Computed values

* Fe₂K₂SeS₃ (P1): r2SCAN+rVV10 shifted to the HSE06 gap calculated absorption threshold measured from the band-gap energy 0.20 eV, E_onset (direct absorption, α = 10/μm) 2.82 eV, α at 589 nm (direct transitions only) 0.00 per μm, ideal PCE at 0.5 μm absorber thickness (direct transitions only) 11.6 %
* Mn-Cu compound MnCu₅ (C2/m): DFT (r2SCAN) μ0M 0.67 T, spin polarization at the Fermi level -23 %